DFT results

Measurements on unstrained Sc2O3 (bixbyite, Ia-3) find a band gap of 6.3 eV. Calculations on Sc₂O₃ (No. 160) (-0.5% uniaxial strain parallel to [1-100]) with DFT-PBE yield a calculated band gap of 2.99 eV.